compound & space group & functional & result \\
\hline
BeIn4Ga2F8 & I-4m2 & an estimate of the branch point (r²SCAN+rVV10) & height of the branch point above the valence-band top -0.33 eV \\
TlF(100) [Pbcm] on CsPbBr$_3$(010) [Pnma] & - & r²SCAN+rVV10 & work of separation 0.287 J/m²; shortest distance across 3.28 Å; interface dipole -0.352 eV \\